zinc-blende BAs, P diffusing interstitially, path: the lowest for long-range travel, charge +1
functional: DFT-PBEsol
remark: a rival form or path lies close; not checked against measurements
volume of migration, defined as +∂E_m/∂p: -5.2 Å^3
strain derivative of the migration barrier for biaxial strain in the (001) plane (tensile positive), minimum over orientations: 25 meV/%
highest slope of migration energy vs. tensile biaxial strain in the (001) plane among hop orientations: 125 meV/%
(∂E_m/∂ε)_min over orientations, uniaxial stress along [110], tension positive: -105 meV/%
(∂E_m/∂ε)_max over orientations, uniaxial stress along [110], tension positive: 129 meV/%

α-quartz GeO2, Cr diffusing interstitially, path: the lowest for long-range travel along one line, charge +3
functional: DFT-HSE06
remark: a rival form or path lies close; not checked against measurements
volume of migration, defined as +∂E_m/∂p: 10.0 Å^3

Au, vacancy-assisted diffusion of substitutional Sn on Au sites, path: the lowest for long-range travel
functional: DFT-PBEsol
remark: a rival form or path lies close; this method missed its lab check
volume of migration, defined as +∂E_m/∂p: 2.8 Å^3
strain derivative of the migration barrier for biaxial strain in the (111) plane (tensile positive), minimum over orientations: -27 meV/%
highest slope of migration energy vs. tensile biaxial strain in the (111) plane among hop orientations: -1 meV/%
(∂E_m/∂ε)_min over orientations, uniaxial stress along [100], tension positive: -52 meV/%
(∂E_m/∂ε)_max over orientations, uniaxial stress along [100], tension positive: 23 meV/%

zircon-type ZrSiO4, Pt diffusing interstitially, path: the lowest for long-range travel along one line, charge 0
functional: DFT-HSE06
remark: a rival form or path lies close; not checked against measurements
volume of migration, defined as +∂E_m/∂p: 1.9 Å^3
biaxial strain sensitivity of the activation energy for migration, (001) plane, tension positive: -64 meV/%
(∂E_m/∂ε)_min over orientations, uniaxial stress along [100], tension positive: -43 meV/%
(∂E_m/∂ε)_max over orientations, uniaxial stress along [100], tension positive: -18 meV/%